Simulation summary

tellurium-I, -4.5% [1-100] uniaxial strain / r²SCAN+D4 / energy relative to the unstrained structure 4.134 meV per atom / tension-positive uniaxial stress -0.871 GPa